1. Cs2ScAgCl6 [Fm-3m], neutral Ag-on-Cs antisite, 30-atom cell: PBEsol average outward movement of the atoms coordinating the defect site -0.024 Å, maximum displacement of a host atom from its unrelaxed position 0.845 Å
2. Sr3GaP3 [Cmce], neutral Sr vacancy (8-fold site), 28-atom cell: PBEsol average outward movement of the atoms coordinating the defect site -0.002 Å, maximum displacement of a host atom from its unrelaxed position 0.289 Å
3. Mg2ZnO3 [C2/m], neutral O vacancy (next to 3 Mg and 3 Zn), under -1% of biaxial strain in the (11-20) plane ({110} on the underlying cubic axes), 24-atom cell: PBEsol average outward movement of the atoms coordinating the defect site -0.045 Å, maximum displacement of a host atom from its unrelaxed position 0.177 Å
4. In4Sb3As [P-43m], neutral Sb-on-As antisite, 32-atom cell: PBEsol average outward movement of the atoms coordinating the defect site 0.143 Å, maximum displacement of a host atom from its unrelaxed position 0.143 Å
5. ordered TiGa<sub>0.25</sub>Al<sub>0.75</sub> [Cmmm], neutral aluminum vacancy defect (Vac<sub>Al</sub>) (next to 2 Al, 2 Ga and 8 Ti), 32-atom cell: PBEsol average outward movement of the atoms coordinating the defect site -0.016 Å, maximum displacement of a host atom from its unrelaxed position 0.031 Å
6. ordered Cd<sub>0.2</sub>Zn<sub>0.8</sub>S [Cm], neutral sulfur vacancy defect (Vac<sub>S</sub>) (site 2 of 5), 30-atom cell: PBEsol average outward movement of the atoms coordinating the defect site -0.238 Å, maximum displacement of a host atom from its unrelaxed position 0.589 Å
7. ordered ZnS<sub>0.6</sub>Se<sub>0.4</sub> [Cm], neutral sulfur vacancy defect (Vac<sub>S</sub>) (site 3 of 3), 30-atom cell: PBEsol average outward movement of the atoms coordinating the defect site -0.239 Å, maximum displacement of a host atom from its unrelaxed position 0.676 Å
8. Co<sub>3</sub>V<sub>2</sub>Si<sub>4</sub> [P-3m1], neutral cobalt vacancy defect (Va<sub>Co</sub>) (next to 8 Si), 36-atom cell: PBEsol average outward movement of the atoms coordinating the defect site -0.018 Å, maximum displacement of a host atom from its unrelaxed position 0.068 Å
9. ordered Ge<sub>0.375</sub>Si<sub>0.625</sub> [P3m1], neutral germanium vacancy defect (Vac<sub>Ge</sub>) (site 2 of 3), 32-atom cell: PBEsol average outward movement of the atoms coordinating the defect site -0.249 Å, maximum displacement of a host atom from its unrelaxed position 0.507 Å
10. ordered Ge<sub>0.5</sub>Si<sub>2.5</sub>N<sub>4</sub> [Pm], neutral germanium-on-silicon antisite (Ge<sub>Si</sub>) (site 3 of 5), 28-atom cell: PBEsol average outward movement of the atoms coordinating the defect site 0.071 Å, maximum displacement of a host atom from its unrelaxed position 0.080 Å
11. zinc tin phosphide [P-4m2], neutral zinc-on-tin antisite (Zn<sub>Sn</sub>), 32-atom cell: PBE average outward movement of the atoms coordinating the defect site -0.141 Å, maximum displacement of a host atom from its unrelaxed position 0.141 Å
12. ordered Sn<sub>0.25</sub>Ge<sub>0.75</sub> [P3m1], neutral tin-on-germanium antisite (Sn<sub>Ge</sub>) (site 5 of 6), 32-atom cell: r²SCAN average outward movement of the atoms coordinating the defect site 0.109 Å, maximum displacement of a host atom from its unrelaxed position 0.132 Å